| compound | space group | theory | remark | E_f [eV per atom] |
|---|---|---|---|---|
| TiMoSe2Te2 | P-6m2 | SCAN | doubtful: it includes the strain energy of another functional's geometry | -0.57 |
| Al4HfC4 | P-3m1 | SevenNet-l3i5 (machine-learned potential) | - | -0.35 |
| Ag5NiSn2 | Pmm2 | PET-OMat-S (machine-learned potential) | - | 0.02 |
| Mg3Zn3In4N8 | C2 | PBE | doubtful: it includes the strain energy of another functional's geometry | 0.04 |